Within r2SCAN, the (110) surface of RbRa4B3N6 (space group Im-3m) (remark: may be polar) is found to have a surface energy γ of 0.79 J/m².

TiAlLiSe4(1 1 2) (space group I-4, tetragonal) was studied in r2SCAN, where its surface energy γ equals 0.46 J/m².

Within r2SCAN+rVV10, GaInGe2Te(1 0 1) (space group Imma, orthorhombic) is found to have a surface energy γ of 0.71 J/m².

Within r2SCAN+D4, chalcopyrite ZnGeSb2(1 0 2) is found to have a surface energy γ of 0.70 J/m².

Within r2SCAN, BeIr2Fe(3 1 1) (space group Fm-3m, cubic) is found to have a surface energy γ of 2.98 J/m².

Within r2SCAN+rVV10, the (0001) surface of MgSn2Sb2 (space group R-3m) is found to have a surface energy γ of 0.45 J/m².

Within r2SCAN, the (221) surface of Cu3Co2Se4 (space group P-42m) is found to have a surface energy γ of 0.46 J/m².

Within r2SCAN+rVV10, BiIn2BaSb(01-11) (space group P-3m1, trigonal) is found to have a surface energy γ of 0.62 J/m².

The (001) surface of Pd9Pb (space group P4/mmm) (another cut) was studied in r2SCAN, where its surface energy γ equals 1.37 J/m².

A (1 1 0)-oriented surface of arsenolite (arsenic trioxide) (space group Fd-3m, cubic) was studied in r2SCAN, where its surface energy γ equals 0.07 J/m².

The (11-23) surface of BiHg3SeS3Br (space group P63mc) was studied in r2SCAN+rVV10, where its surface energy γ equals 0.45 J/m².

Within r2SCAN, ZnAu(2 1 0) (space group P2_13, cubic) is found to have a surface energy γ of 1.05 J/m².